Mg2In6Bi (space group C2/m) by DFT-r2SCAN => unscreened free-electron (Drude) plasma energy 6.78 eV, lowest unscreened intraband plasma energy over electric-field directions 5.64 eV, energy of the lowest plasmon mode 11.38 eV, quasi-static Q_LSPR (−ε1/ε2) at 633 nm 1.8, absorptance averaged over the solar spectrum in the opaque limit 13 %, T_lum (film thickness 10 nm) 13 %
Sc2ZrPd5 (space group Pbam) by DFT-r2SCAN => unscreened free-electron (Drude) plasma energy 3.57 eV, lowest unscreened intraband plasma energy over electric-field directions 3.34 eV, energy of the lowest plasmon mode 10.18 eV, quasi-static Q_LSPR (−ε1/ε2) at 633 nm 0.01, absorptance averaged over the solar spectrum in the opaque limit 44 %, T_lum (film thickness 10 nm) 29 %
Y3MgN (space group Pmmm) by DFT-r2SCAN => unscreened free-electron (Drude) plasma energy 2.78 eV, lowest unscreened intraband plasma energy over electric-field directions 1.49 eV, energy of the lowest plasmon mode 3.16 eV, photon-energy span of the clear window above the plasmon 0.00 eV, quasi-static Q_LSPR (−ε1/ε2) at 633 nm 0.06, absorptance averaged over the solar spectrum in the opaque limit 47 %
LaBi2O6 (space group P-31m) by DFT-r2SCAN => unscreened free-electron (Drude) plasma energy 1.62 eV, lowest unscreened intraband plasma energy over electric-field directions 0.71 eV, energy of the lowest plasmon mode 10.07 eV, threshold photon energy ħω_ib for interband absorption 0.67 eV, absorptance averaged over the solar spectrum in the opaque limit 85 %, T_lum (film thickness 10 nm) 92 %
Ba2BiMgO6 (space group Fm-3m) by DFT-r2SCAN => unscreened free-electron (Drude) plasma energy 1.53 eV, energy of the lowest plasmon mode 1.21 eV, photon-energy span of the clear window above the plasmon 1.86 eV, absorptance averaged over the solar spectrum in the opaque limit 82 %, T_lum (film thickness 10 nm) 95 %, mean imaginary part of the interband dielectric function from 800 to 2500 nm 2.3
YMo2Al4 (space group I4/mmm) by DFT-r2SCAN => unscreened free-electron (Drude) plasma energy 3.59 eV, lowest unscreened intraband plasma energy over electric-field directions 3.39 eV, energy of the lowest plasmon mode 16.96 eV, absorptance averaged over the solar spectrum in the opaque limit 46 %, T_lum (film thickness 10 nm) 29 %, hyperbolic bandwidth 0.00 eV
La6NTe5 (space group C2/m) by r²SCAN+rVV10 => unscreened free-electron (Drude) plasma energy 2.72 eV, lowest unscreened intraband plasma energy over electric-field directions 2.59 eV, energy of the lowest plasmon mode 11.01 eV, absorptance averaged over the solar spectrum in the opaque limit 63 %, T_lum (film thickness 10 nm) 72 %, hyperbolic bandwidth 0.00 eV
Heusler AgAuZn2 by DFT-r2SCAN => unscreened free-electron (Drude) plasma energy 9.30 eV, energy of the lowest plasmon mode 11.38 eV, quasi-static Q_LSPR (−ε1/ε2) at 633 nm 7.1, absorptance averaged over the solar spectrum in the opaque limit 17 %, T_lum (film thickness 10 nm) 52 %, mean imaginary part of the interband dielectric function from 800 to 2500 nm 13
PtBi3Te (space group P21/m) by r²SCAN+rVV10 => unscreened free-electron (Drude) plasma energy 3.07 eV, lowest unscreened intraband plasma energy over electric-field directions 2.08 eV, energy of the lowest plasmon mode 15.64 eV, quasi-static Q_LSPR (−ε1/ε2) at 633 nm 0.11, absorptance averaged over the solar spectrum in the opaque limit 38 %, T_lum (film thickness 10 nm) 16 %
Rh4BeSi2 (space group P4/mmm) by DFT-r2SCAN => unscreened free-electron (Drude) plasma energy 6.63 eV, energy of the lowest plasmon mode 21.90 eV, quasi-static Q_LSPR (−ε1/ε2) at 633 nm 0.20, absorptance averaged over the solar spectrum in the opaque limit 40 %, T_lum (film thickness 10 nm) 33 %, hyperbolic bandwidth 0.00 eV
Sr3Pd2Bi4 (space group C2/m) by r²SCAN+rVV10 => unscreened free-electron (Drude) plasma energy 1.54 eV, lowest unscreened intraband plasma energy over electric-field directions 0.77 eV, energy of the lowest plasmon mode 11.01 eV, absorptance averaged over the solar spectrum in the opaque limit 54 %, T_lum (film thickness 10 nm) 25 %, hyperbolic bandwidth 0.00 eV
Sc4ZrZn (space group P4/mmm) by DFT-r2SCAN => unscreened free-electron (Drude) plasma energy 2.81 eV, lowest unscreened intraband plasma energy over electric-field directions 2.31 eV, energy of the lowest plasmon mode 13.73 eV, quasi-static Q_LSPR (−ε1/ε2) at 633 nm 0.30, absorptance averaged over the solar spectrum in the opaque limit 42 %, T_lum (film thickness 10 nm) 36 %